First-principles data

Compound; Symmetry; Case; Method; Result
K3Y2ScS6; C2/m; -; r2SCAN; bulk modulus B 49 GPa
LiNi4O8; C2/m; gap: own, wavelength: 365, period: 100, width: 30, height: 150; Meep, on r²SCAN+U; "polarization extinction ratio (PER) of the wire grid at 365 nm 30.5 dB; WGP transmission T (λ = 365 nm) 65 %"